dried non-crystalline SiO$_{2}$ featuring exposed, strained Si sites and free OH groups at an areal density of 1.4 nm⁻², reaction O-H* + B2H6 → O-B2H5* + H2, 1.45 nm² supercell | optB88-vdW//r²SCAN+rVV10 (remark: not checked against measurements; one patch of a glass that a learned potential made; other bonds change too; the slab has a lower form) | net reaction energy with reactants and products at infinite separation -0.68 eV